When Rh₃Nb (Pm3̄m, no. 221) (single-crystalline, specularity parameter p = 0, average over crystal orientations) is calculated with PBEsol + a Boltzmann size-effect model (remark: not checked against measurements; its bulk resistivity comes from a calculation that missed its lab check), the 295 K resistivity of a 5 nm-thick film is 17.0 uOhm cm, the 295 K resistivity of a 10 nm-thick film is 12.7 uOhm cm, the 295 K resistivity of a 20 nm-thick film is 10.4 uOhm cm and the 295 K resistivity of a 50 nm-thick film is 8.92 uOhm cm.
When β-WB (monocrystalline with (101) top facet, current flow along [101̄], zero surface specularity) is calculated with r2SCAN + a Boltzmann size-effect model (remark: not checked against measurements; its bulk resistivity comes from a calculation that missed its lab check), the 295 K resistivity of a 5 nm-thick film is 19.8 uOhm cm, the 295 K resistivity of a 10 nm-thick film is 16.7 uOhm cm and the 295 K resistivity of a 20 nm-thick film is 15.2 uOhm cm.
When A15 Mo3Sn (Pm-3n) (averaged over orientations, single crystal with fully diffuse surfaces) is calculated with r2SCAN + a Boltzmann size-effect model (remark: not checked against measurements; its bulk resistivity comes from a calculation that missed its lab check), the 295 K resistivity of a 5 nm-thick film is 26.9 uOhm cm, the 295 K resistivity of a 10 nm-thick film is 22.1 uOhm cm, the 295 K resistivity of a 20 nm-thick film is 19.8 uOhm cm and the 295 K resistivity of a 50 nm-thick film is 18.5 uOhm cm.
When Al5Mo (R-3c) ((0001) top surface, current along [11-20], single crystal with fully diffuse surfaces) is calculated with r2SCAN + a Boltzmann size-effect model (remark: not checked against measurements; its bulk resistivity comes from a calculation that missed its lab check), the 295 K resistivity of a 5 nm-thick film is 47.6 uOhm cm, the 295 K resistivity of a 10 nm-thick film is 34.4 uOhm cm and the 295 K resistivity of a 20 nm-thick film is 27.3 uOhm cm.
We ran r2SCAN + a Boltzmann size-effect model on Cu₂Sc (I4/mmm, no. 139) (monocrystalline with (111) top facet, current flow in the plane of that facet and normal to [11̄0], zero surface specularity) (remark: not checked against measurements; its bulk resistivity comes from a calculation that missed its lab check) and found that its 295 K resistivity of a 5 nm-thick film is 30.0 uOhm cm, its 295 K resistivity of a 10 nm-thick film is 22.4 uOhm cm and its 295 K resistivity of a 20 nm-thick film is 18.3 uOhm cm.
When Heusler MgNi2In (Fm-3m) (averaged over orientations, single crystal with fully diffuse surfaces) is calculated with r2SCAN + spin-orbit coupling + a Boltzmann size-effect model (remark: not checked against measurements; its bulk resistivity comes from a calculation that missed its lab check), the 295 K resistivity of a 5 nm-thick film is 14.5 uOhm cm, the 295 K resistivity of a 10 nm-thick film is 10.8 uOhm cm, the 295 K resistivity of a 20 nm-thick film is 8.77 uOhm cm and the 295 K resistivity of a 50 nm-thick film is 7.45 uOhm cm.
We ran r2SCAN + a Boltzmann size-effect model on Ni₂HfSi₂ (I4/mmm, no. 139) (monocrystalline with (110) top facet, current flow along [11̄0], zero surface specularity) (remark: not checked against measurements; its bulk resistivity comes from a calculation that missed its lab check) and found that its 295 K resistivity of a 5 nm-thick film is 23.6 uOhm cm, its 295 K resistivity of a 10 nm-thick film is 19.6 uOhm cm and its 295 K resistivity of a 20 nm-thick film is 17.4 uOhm cm.
When SnCuMg (F4̄3m, no. 216) (monocrystalline with (111) top facet, current flow along [101̄], zero surface specularity) is calculated with r2SCAN + a Boltzmann size-effect model (remark: not checked against measurements; its bulk resistivity comes from a calculation that missed its lab check), the 295 K resistivity of a 5 nm-thick film is 16.9 uOhm cm, the 295 K resistivity of a 10 nm-thick film is 11.4 uOhm cm and the 295 K resistivity of a 20 nm-thick film is 8.51 uOhm cm.
We ran r2SCAN + spin-orbit coupling + a Boltzmann size-effect model on Au₃Zr (Pmmn, no. 59) (orientation-averaged, single crystal, fully diffuse surfaces, a < b) (remark: not checked against measurements; its bulk resistivity comes from a calculation that missed its lab check) and found that its 295 K resistivity of a 5 nm-thick film is 55.3 uOhm cm, its 295 K resistivity of a 10 nm-thick film is 46.5 uOhm cm, its 295 K resistivity of a 20 nm-thick film is 42.2 uOhm cm and its 295 K resistivity of a 50 nm-thick film is 39.8 uOhm cm.
When Al₃Pt₂ (P3̄m1, no. 164) (single-crystalline, specularity parameter p = 0, average over crystal orientations) is calculated with PBEsol + a Boltzmann size-effect model (remark: not checked against measurements; its bulk resistivity comes from a calculation that missed its lab check), the 295 K resistivity of a 5 nm-thick film is 22.7 uOhm cm, the 295 K resistivity of a 10 nm-thick film is 15.3 uOhm cm, the 295 K resistivity of a 20 nm-thick film is 11.1 uOhm cm and the 295 K resistivity of a 50 nm-thick film is 8.32 uOhm cm.
We ran r2SCAN + spin-orbit coupling + a Boltzmann size-effect model on L10 CdPt (single-crystalline, specularity parameter p = 0, average over crystal orientations) (remark: not checked against measurements; its bulk resistivity comes from a calculation that missed its lab check) and found that its 295 K resistivity of a 5 nm-thick film is 14.7 uOhm cm, its 295 K resistivity of a 10 nm-thick film is 9.98 uOhm cm, its 295 K resistivity of a 20 nm-thick film is 7.33 uOhm cm and its 295 K resistivity of a 50 nm-thick film is 5.56 uOhm cm.
We ran r2SCAN + a Boltzmann size-effect model on δ-Al₃Pd₂ (P3̄m1, no. 164) (monocrystalline with (0001) top facet, current flow along [112̄0], zero surface specularity) (remark: not checked against measurements; its bulk resistivity comes from a calculation that missed its lab check) and found that its 295 K resistivity of a 5 nm-thick film is 16.3 uOhm cm, its 295 K resistivity of a 10 nm-thick film is 11.2 uOhm cm and its 295 K resistivity of a 20 nm-thick film is 8.38 uOhm cm.
We ran r2SCAN + a Boltzmann size-effect model on Ni₂CaSi (P6₃/mmc, no. 194) (monocrystalline with (0001) top facet, current flow along [112̄0], zero surface specularity) (remark: not checked against measurements; its bulk resistivity comes from a calculation that missed its lab check) and found that its 295 K resistivity of a 5 nm-thick film is 11.6 uOhm cm, its 295 K resistivity of a 10 nm-thick film is 10.2 uOhm cm and its 295 K resistivity of a 20 nm-thick film is 9.29 uOhm cm.
We ran r2SCAN + a Boltzmann size-effect model on fcc Rh (monocrystalline with (110) top facet, current flow along [11̄0], zero surface specularity) and found that its 295 K resistivity of a 5 nm-thick film is 6.84 uOhm cm, its 295 K resistivity of a 10 nm-thick film is 5.67 uOhm cm and its 295 K resistivity of a 20 nm-thick film is 5.06 uOhm cm.
We ran r2SCAN + a Boltzmann size-effect model on MgPd5P (P4/mmm) ((101) top surface, current along [010], single crystal with fully diffuse surfaces) (remark: not checked against measurements; its bulk resistivity comes from a calculation that missed its lab check) and found that its 295 K resistivity of a 5 nm-thick film is 29.1 uOhm cm, its 295 K resistivity of a 10 nm-thick film is 21.4 uOhm cm and its 295 K resistivity of a 20 nm-thick film is 17.0 uOhm cm.
We ran PBEsol + a Boltzmann size-effect model on Ru₂Si (Pnma, no. 62) (single-crystalline, specularity parameter p = 0, average over crystal orientations) (remark: not checked against measurements; its bulk resistivity comes from a calculation that missed its lab check) and found that its 295 K resistivity of a 5 nm-thick film is 52.0 uOhm cm, its 295 K resistivity of a 10 nm-thick film is 45.0 uOhm cm, its 295 K resistivity of a 20 nm-thick film is 41.5 uOhm cm and its 295 K resistivity of a 50 nm-thick film is 39.6 uOhm cm.